Computed values

## CaAlSiH (P3m1), on the lattice of SrAlSiH
HSE06@PBE results
calculated smallest direct gap: 1.611 eV